compound, symmetry, system, theory, calculated Eg [eV]
WMoN2, Amm2, -, HSE06, 0.00
W8NbMo, P-1, -1.5% biaxial strain in the (001) plane, HSE12s+SOC, 0.00